Calculated properties

We ran HSE06 on zirconium at the hafnium position paired with aluminum at the hafnium position in monoclinic hafnia (charge 0, spin 1/2, about C1 symmetry, nucleus: O with 3 Hf at 2.04 to 2.17 Å, 2.74 Å from the atom with the most spin) (remark: a lower, rearranged state exists) and found that its net p-electron spin within the atom's projector augmented-wave sphere is 0.036 electrons.